First-principles data

* Pca2_1 ZrO2 (011) slab in vacuum (8 cation layers), polar axis c, with 3 H2O taken up on each face and 1 × (H⁺ taken off on the positive face and H⁺ added on the negative face) per 38 Å² cell: r2SCAN+rVV10 (remark: not checked against measurements) mean cation Bader charge in cation layer 1 (counted from the polarization's positive face) 2.68 e, mean cation Bader charge in cation layer 2 (counted from the polarization's positive face) 2.69 e, mean cation Bader charge in cation layer 3 (counted from the polarization's positive face) 2.68 e, mean cation Bader charge in cation layer 4 (counted from the polarization's positive face) 2.68 e, mean cation Bader charge in cation layer 5 (counted from the polarization's positive face) 2.68 e, mean cation Bader charge in cation layer 6 (counted from the polarization's positive face) 2.68 e
* freestanding Hf0.5Zr0.5O2 membrane with (100) faces and 5 cation layers, derived from the antipolar orthorhombic Pbca polymorph, indexed on a 10.0 × 5.2 × 5.1 Å cell, Hf and Zr in alternate planes, bare: r2SCAN+rVV10 (remark: not checked against measurements) mean cation Bader charge in cation layer 1 (counted from the face with the higher vacuum level) 2.58 e, mean cation Bader charge in cation layer 2 (counted from the face with the higher vacuum level) 2.65 e, mean cation Bader charge in cation layer 3 (counted from the face with the higher vacuum level) 2.67 e, mean cation Bader charge in cation layer 4 (counted from the face with the higher vacuum level) 2.66 e, mean cation Bader charge in cation layer 5 (counted from the face with the higher vacuum level) 2.58 e